First-principles data

| Crystal | Case | Method | Remark | Result |
|---|---|---|---|---|
| amorphous indium gallium oxide (1:2 In:Ga) with one O replaced by N | mean over sites | HSE06 (relaxed in HSE06) | a learned potential made the glass; not checked against measurements, and a related check on crystals missed | defect correlation energy U_eff -0.23 eV |
| a vacancy of Pt in free-standing monolayer 1T-PtS2 | - | HSE06 hybrid DFT | such values missed their lab check | ε(0/+) − E<sub>v</sub> 0.50 eV; E<sub>c</sub> − ε(0/+) 2.19 eV; vacuum-referenced (+1/0) charge transition level -6.52 eV; ε(−/0) − E<sub>v</sub> 2.30 eV; E<sub>c</sub> − ε(−/0) 0.39 eV; vacuum-referenced (0/-1) charge transition level -4.72 eV |
| the reaction SiFI* → SiI* + F* on Si-terminated NiSi2(111) | - | r2SCAN+rVV10//rev-vdW-DF2 | not checked against measurements | reaction energy for separately adsorbed reactants and products -0.41 eV |
| amorphous indium gallium zinc oxide with an atomic ratio of In:Ga:Zn = 3:2:1 | In atom (neighbours O at 2.12, 2.16, 2.16 and 2.22 Å; H at 1.79 Å; nearest metal In at 3.23 Å; 1.79 Å from the defect) at an O vacancy holding one H (charge -1; as H on metal; the missing O was bonded to 2 In, 1 Ga and 1 Zn; nearest metals Ga at 2.1 Å, In at 2.1 Å, Zn at 2.4 Å, In at 2.5 Å and In at 3.6 Å) | HSE06 on r2SCAN geometries | such values missed their lab check, which had only other elements; a learned potential made the glass; metals trap two of the electrons, and in HSE06 such forms are almost never as stable as charge +1; includes a lasting rearrangement of the glass | ¹¹⁵In C_Q 394 MHz; η (EFG) 0.52 |
| gas-phase reaction AlH2(nPr) → AlH + C3H8 | - | PBE0-D3(BJ) | not checked against measurements | ΔH‡ (298 K), one step 227.3 kJ/mol; ΔS‡ (298 K, 1 bar), one step -20 J/(mol K) |
| Ga-substituted ZnO (P63mc, Zn-site dopant fraction 6.25%, dopant concentration 2.6×10²¹ cm⁻³) | periodic array of neutral dopants, at the undoped r2SCAN lattice, no spin-orbit coupling | HSE06 on r2SCAN geometries | this method missed its lab check | optical effective mass along the c axis (undoped host, rigid bands, same electron concentration) 0.538 m₀; basal-plane (⊥ c) electron conductivity mass of the pristine host under equivalent rigid-band n-type doping 0.557 m₀ |
| the second intermediate in the aqueous cleavage of the Si-N bond of Si(NH2)3-N(SiH3)2 (a cluster model of silicon nitride) by water (helped by H2SO4) | 3 further explicit waters, etchant at 1 mol/L, its parts already together, associative path; at this point: adduct | ωB97M-V/SMD//B3LYP-D4 | - | Si(central)–N(leaving) Wiberg index 0.67; central Si atomic charge (IAO) 1.73 e; IAO partial charge of the leaving nitrogen atom -1.34 e; Si-O Wiberg bond order (new bond) 0.71 |
| gas-phase reaction [InHMe2]2 → 2 InHMe2 | - | a collision-limit estimate on r2SCAN-D4//PBE0-D3(BJ) | not checked against measurements | upper bound on log10(k∞/s⁻¹) at 200 °C 8.0; upper bound on log10(k∞/s⁻¹) at 300 °C 10.0; upper bound on log10(k∞/s⁻¹) at 400 °C 11.4 |